HSE06 run on BaZrF6 (space group Cmme), Zr on Ba's site finished: transition level above valence band (+2/+1) = 6.58 eV, transition level below conduction band (+2/+1) = 2.14 eV, transition level above valence band (+1/0) = 7.49 eV, transition level below conduction band (+1/0) = 1.22 eV